DFT results

DD-r2SCAN run on diamond-cubic Ge [Fd-3m], vacancy of Ge next to interstitial F, net spin 1 μB at charge 0 and 2 μB at charge -1 (remark: the spin is unsure; such barriers missed their lab check, and real ones can be far lower) finished: Marcus capture barrier (electron capture at charge 0) = 0.46 eV, Marcus capture barrier (hole capture at charge -1) = 0.10 eV